When the reaction Zr(acnac)2* + 2 F* → Zr vacancy + ZrF2(acnac)2(g) (acnac = 4-iminopent-2-en-2-olate) at a top Zr atom (originally bonded to 6 F; already out on the surface, 6.4 Å from its lattice site) on fluorinated monoclinic ZrO2(-111), with 18.0 F per nm² (in a rebuilt form of the surface, 1.33 nm² cell) is calculated with HSE06-D3(BJ)//r2SCAN+rVV10 (remark: not checked against measurements; includes a rearrangement of the surface; the surface has many rebuilt forms, and lower ones may exist; the surface is metastable, as it has a lower form), the desorption energy of the etch product is 4.05 eV.
When the reaction Cu(NMe2)* → Cu vacancy + Cu(NMe2)(g) at a top Cu atom (originally bonded to 3 Cl) on (110) CuCl surface (in-plane supercell area: 1.60 nm2) is calculated with r2SCAN+rVV10 (remark: not checked against measurements; the whole slab distorted, so it may not be the real surface), the desorption energy of the etch product is 3.56 eV.
We ran RPBE//r2SCAN+rVV10 on the reaction Al(acnac)* + 2 F* → AlF2(acnac)(g) (acnac = 4-iminopent-2-en-2-olate) at the added Al atom (originally bonded to 5 F) on α-AlF3(01-12) decorated with a single added AlF3 unit (in-plane supercell area: 1.92 nm2) (remark: not checked against measurements; a state may be metastable) and found that its desorption energy of the etch product is 0.73 eV.
We ran HSE06-D3(BJ)//r2SCAN+rVV10 on the reaction Sn(OH)2* + 2 F* → Sn vacancy + SnF2(OH)2(g) at a top Sn atom (originally bonded to 6 F) on (001) SnF4 surface (in-plane supercell area: 1.65 nm2) (remark: not checked against measurements) and found that its desorption energy of the etch product is 4.63 eV.